fcc Ni, (110) surface plane, 3.7 Å thin film | DFT (PBE) | DOS near EF (about ±0.2 eV): 1.793 states/eV per atom | DOS spin polarization near EF: -81.75 % | largest on-site spin moment: 0.805 μB
cubic BaF2, (111) surface plane, 10.8 Å thin film | HSE06@PBE | E_vac − E_VBM: 9.0 eV
monoclinic ScAlN2 in C2/m, no. 12, neutral aluminum-on-scandium antisite (Al(Sc)), +1% biaxial strain in the (11-20) plane (cubic {110}), 36-atom supercell | DFT (PBE) | average outward breathing displacement of the defect's nearest neighbours: -0.085 angstrom | maximum host-atom displacement: 0.090 angstrom
BaSnF4 in P4/nmm, In substituting for Sn, 1 in 4 | HSE06@PBE | calculated maximum gap around the Fermi energy: 1.577 eV | calculated ε(lowest unoccupied) − ε(highest occupied): 1.396 eV | net spin magnetic moment per cell: 1 μB | largest on-site spin moment: 0.254 μB
monoclinic In4Se3S in C2/m, no. 12, 2D sheet, 1 monolayer | r²SCAN+D3(BJ) (remark: doubtful) | E_vac − E_VBM: 6.4 eV
HfPt2Se6 in C2/m | MACE-MPA-0+D3(BJ) (machine-learned potential) | bulk modulus: 44 GPa
β-TaNO in P2_1/c, no. 14, nitrogen-site carbon (C(N)), sublattice concentration 1/8 | HSEsol | calculated maximum gap around the Fermi energy: 1.235 eV | calculated ε(lowest unoccupied) − ε(highest occupied): 0.871 eV | net spin magnetic moment per cell: 0.998 μB | largest on-site spin moment: 0.279 μB [experiment: undoped TaNO (P21/c): band gap 2.5 eV]
C40 CrSi2, chromium-site niobium (Nb(Cr)), sublattice concentration 1/9 | DFT (PBEsol) (remark: doubtful) | net spin magnetic moment per cell: 0.290 μB | largest on-site spin moment: 0.082 μB
trigonal Ti3Co3Ge2Si in P3, no. 143, neutral germanium vacancy (V(Ge)) (next to 3 Co and 6 Ti), cell size N_atoms = 27 | DFT (PBEsol) | average outward breathing displacement of the defect's nearest neighbours: -0.149 angstrom | maximum host-atom displacement: 0.253 angstrom
PtPdSi in I-4m2, Co substituting for Pt, 1 in 8 | DFT (PBEsol) (remark: doubtful) | substitutional energy: 0.8 eV
rhombohedral CuInSSe in R3m, no. 160, indium-site lead (Pb(In)), sublattice concentration 1/7 | DFT (PBE) | a: 4.019 angstrom | unit-cell edge length c: 20.55 angstrom | average distance from the impurity site to the 4 nearest atoms: 2.903 angstrom | relative change in volume per atom: 1.948 %
monoclinic Li3GaIn2O6 in C2/m, no. 12 | DFT (PBEsol) | average nearest-neighbor distance around In (CN = 6): 2.180 angstrom